Computed values

r2SCAN+rVV10 predicts that Sc_Al–O_N pair at the 180° (10-10) domain wall in wurtzite AlN (m-plane IDB*, defect in the +1 charge state at (0.333, 0.667, 0) + (-0.333, 0.333, 0), nonpolar parent setting, areal density 1/(185 Å²)) has a shortest oxygen bond in the energetically preferred domain of 1.90 Å and a Bader charge on O in the energetically favored domain of -1.72 e. r2SCAN+rVV10 gives the Al vacancy complexed with substitutional O on the N site at the 180° (21-30) domain wall in wurtzite AlN (kinked IDB*, kink spacing 2½ cells, migrating by kink motion, charge state -2, defect at fractional coordinates (0.333, 0.667, 0) and (-0.333, 0.333, 0) of the nonpolar parent cell, one defect per 82 Å² of wall) a shortest O bond length at the most stable site at the domain wall of 1.79 Å, a Bader partial charge of the oxygen atom at its most favorable site at the domain wall of -1.76 e, a shortest oxygen bond in the energetically preferred domain of 1.79 Å and a Bader charge on O in the energetically favored domain of -1.76 e. r2SCAN+rVV10 predicts that Sc_Ga–O_N pair at the 180° (21-30) domain wall in wurtzite GaN (kinked IDB*, kink spacing 2½ cells, migrating by kink motion, charge state +1, defect at fractional coordinates (0.333, 0.667, 0) and (0.333, 0.667, -0.5) of the nonpolar parent cell, one defect per 87 Å² of wall) has a shortest oxygen bond in the energetically preferred domain of 2.01 Å and a Bader charge on O in the energetically favored domain of -1.37 e.